Calculated properties

In2Ga4P3As3 (P-4m2), neutral H interstitial, 24-atom cell; PBE0 (remark: doubtful: the run may have ended in a false, metastable or unconverged electronic or spin state); theoretical max. energy gap near EF 0.685 eV; theoretical energy gap between occupied and unoccupied states 0.000 eV; M_tot per cell 0.500 μ_B; maximum local spin moment 0.121 μ_B
CsCaMnCl₆ (C2), neutral copper at an interstitial site, simulation box of 27 atoms; HISS; theoretical max. energy gap near EF 2.333 eV; theoretical energy gap between occupied and unoccupied states 1.321 eV; M_tot per cell 15 μ_B; maximum local spin moment 4.547 μ_B
Ga₂BN₃ (Imm2), neutral gallium on the boron site, simulation box of 30 atoms; sX-LDA; theoretical max. energy gap near EF 3.716 eV; theoretical energy gap between occupied and unoccupied states 3.716 eV
sodium chromate (Na₂CrO₄) (I4̄2m), neutral chromium on the sodium site, simulation box of 28 atoms; DFT-r2SCAN; theoretical max. energy gap near EF 1.610 eV; theoretical energy gap between occupied and unoccupied states 0.059 eV
sodium triniobate (NaNb₃O₈) (Pmmn); HISS; theoretical max. energy gap near EF 5.026 eV; theoretical energy gap between occupied and unoccupied states 5.026 eV
HfZr₂SnSe₈ (P3̄m1), vanadium atom occupying a hafnium lattice site, 1/4 substitution; HSE06+D3(BJ) (remark: doubtful); theoretical max. energy gap near EF 0.376 eV; theoretical energy gap between occupied and unoccupied states 0.376 eV; M_tot per cell 1 μ_B
CuAsO₄ (I4̄), neutral hydrogen at an interstitial site, simulation box of 24 atoms; DFT-PBEsol (remark: doubtful); theoretical max. energy gap near EF 1.645 eV
MgPb6S7 (P-1); DFT-HSE06; theoretical max. energy gap near EF 1.270 eV; theoretical energy gap between occupied and unoccupied states 1.270 eV